- parallel bilayer of ZrS2 on H-MoTe2 in AbA BcA stacking, stacking listed bottom to top, anions in uppercase, layers strained to a common in-plane lattice constant: LDA (remark: not checked against measurements; rough, as the gap is nearly or fully closed) energy of the valence band top measured from the vacuum level above -5.698 eV, conduction-band minimum (CBM) measured from the upper-surface vacuum level -5.708 eV
- low-density amorphous InGaZnO4 (5.24 g/cm³), O atom (neighbours Ga at 1.81 Å (which has 4 O), Ga at 1.89 Å (4 O), In at 2.19 Å (6 O); 2.63 Å from the defect) at an O vacancy (charge +1; the missing O was bonded to 2 Ga and 1 Zn; nearest metals Ga at 1.8 Å, Ga at 1.8 Å, Zn at 2.2 Å, Ga at 3.2 Å and In at 3.4 Å): r²SCAN (remark: not checked against measurements; a learned potential made the glass; this form is never the stable one in HSE06) A_iso(¹⁷O) -49.4 MHz, smallest-magnitude ¹⁷O A-tensor principal component -39.4 MHz, principal ¹⁷O hyperfine coupling constant of intermediate magnitude -39.5 MHz, largest-magnitude principal value of the ¹⁷O hyperfine tensor -69.5 MHz
- gas-phase fragmentation of the PCl2Br⁻ anion to Br⁻ and neutral PCl2: ωB97M-V//ωB97X-D3(BJ) (remark: not checked against measurements) 0 K dissociation energy 0.78 eV
- bare W(110), reaction HfCpCl3 → C5H4Cl3Hf* + H* (by C-H scission; HfCpCl3 = trichloro(cyclopentadienyl)hafnium), 1.13 nm² cell: optB88-vdW//r²SCAN+rVV10 (remark: not checked against measurements) reaction energy to the adsorbed products, relative to the separated reactants -3.29 eV
- amorphous HfO2 with 6.7 OH/nm², reaction Hf(NMe2)4 → HfC8H24N4(H)* (in which the surface's O-H bond parts, with what it took from the surface in brackets; Hf(NMe2)4 = tetrakis(dimethylamido)hafnium) at a full inhibitor layer of (dimethylamino)trimethylsilane (bound by SiMe3(NMe2) + H* → SiC3H9* + C2H7N; 2.5 per nm²), less one molecule per cell,, cell footprint 1.19 nm²: ωB97M-V//r²SCAN+rVV10 (remark: not checked against measurements; from a constrained structure, not a true saddle; one patch of a glass that a learned potential made) ΔE‡ relative to the separated reactants -0.93 eV, barrier height measured from the adsorbed state 0.21 eV, ΔETS, inhibited minus uninhibited surface, each at its best site 1.71 eV
- symmetric [1-10] tilt grain boundary on the (112) plane of C11b MoSi2 containing Zn in place of Mo, solute coverage 1.22 atoms/nm²: r²SCAN (remark: not checked against measurements) most-stable-site segregation energy, bulk MoSi2 same-site reference, negative when bound -1.08 eV
- one Pb atom on free-standing graphene with a divacancy: r²SCAN+rVV10 (remark: this method missed its lab check) adsorption energy at the most stable site, relative to the isolated atom (positive = bound) 2.97 eV, energy relative to bulk Pb at its deepest site 0.13 eV, relative energy of the deepest site (zero: adatom on pristine sheet) -2.50 eV
- CoSi (space group P2_13), V_Co: PBEsol + transition-state theory with r²SCAN vibrations (remark: the same calculation in r2SCAN missed its lab check on diffusion in compounds) lg D of the migrating defect, D in cm² s⁻¹, 300 °C -29.8
- quartz (SiO2) (space group P3_221), C_Si–Sn_Si center, charge +1, spin 1/2, about C1 symmetry, nucleus: Si with 4 O at 1.60 to 1.67 Å, 1.67 Å from the atom with the most spin: PBEsol on HSE06 geometries Voronoi atomic spin population ρ -0.007 electrons
- N(CH3)2(ads) on Rh(111): RPBE//rev-vdW-DF2 (remark: the same calculation in rev-vdW-DF2 missed its lab check) formation energy relative to CH4(g), NH3(g) and H2(g) 2.51 eV
- amorphous Ga2O3 (a-Ga2O3), O atom (bonded to 2 Ga; to 3 Ga without the defect; 1.59 Å from the defect) at interstitial H (charge -1; as a hydroxyl; nearest metals Ga at 2.2 Å, Ga at 2.7 Å, Ga at 3.0 Å, Ga at 3.2 Å and Ga at 3.3 Å): r²SCAN (remark: such values missed their lab check; a learned potential made the glass; metals trap two of the electrons, and in HSE06 such forms are almost never as stable as charge +1; includes a lasting rearrangement of the glass) ¹⁷O quadrupole coupling constant (C_Q) 4.46 MHz, electric-field-gradient (EFG) asymmetry η 0.45
- amorphous multicomponent oxide with In, Ga and Zn cations in a mole ratio of 3:1:1, Ga atom (bonded to 4 O at 1.86 to 1.91 Å), undefected host, quenched structure no. 1: LAK on r²SCAN geometries (remark: such values missed their lab check; a learned potential made the glass; the sign means little, as η is near 1) gallium-71 quadrupolar coupling C_Q -8.8 MHz